According to DFT-r2SCAN, the (0001) surface of Pt3In4 in R-3m has a γ_surf of 0.7 J/m². According to DFT-r2SCAN, a (213)-oriented tetragonal InHfIr2 surface in I4/mmm has a γ_surf of 2.1 J/m². At the DFT-r2SCAN level, a (111)-oriented orthorhombic LaAsTe surface in Pnma shows a γ_surf of 0.6 J/m². According to DFT-r2SCAN, a (31-1)-oriented monoclinic SnRh2La2 surface in C2/c has a γ_surf of 1.0 J/m². According to DFT-r2SCAN, a (311)-oriented cubic TiGeF6 surface in Fm-3m (remark: perhaps lowered by a distortion) has a γ_surf of 0.1 J/m². At the DFT-PBEsol level, a (100)-oriented A15 Cr3Ge surface (no spin) shows a γ_surf of 2.7 J/m². At the DFT-r2SCAN level, the (211) surface of Sc2Co in I4/mcm shows a γ_surf of 1.1 J/m². According to DFT-r2SCAN, the (013) surface of alpha'-Sr2SiO4 in Pnma has a γ_surf of 1.0 J/m².